DFT results

4H-silicon carbide, Co dopant on a C site (Co$_\text{C}$), 4H, [Co_C(k)] = 1×10²⁰ cm⁻³, q = -1, Co atom relaxed off-site, akin to an interstitial–vacancy complex, electron–phonon scattering not included, T = 300 K, BTE-RTA
functional: HSE06 (partly with r2SCAN force constants) + T-matrix and Boltzmann transport
remark: the same calculation in r2SCAN missed its lab check on dopants that give free carriers; the defect's scattering is probably a little low; from a small supercell, whose images affect the defect strongly
frequency below which phonons contribute 50% of κ$_L$: 2.4 THz
cutoff phonon mean free path for 50% accumulation of κ$_{lat}$: 2100 nm